First-principles data

cubic yttrium oxide, Sb on the Y site, charge -3, spin 1/2, on the Y site with 6 O at a mean 2.28 Å, about C2 symmetry, nucleus: Sb with 2 O at 2.15 to 2.16 Å, part of the defect and with the most spin
functional: hybrid DFT (HSE06)
remark: this charge is never the stable one; the isotropic part lacks core polarization
isotropic ¹²¹Sb hyperfine coupling a: -436 MHz
axial ¹²¹Sb hyperfine coupling b (A∥ = a + 2b): 408 MHz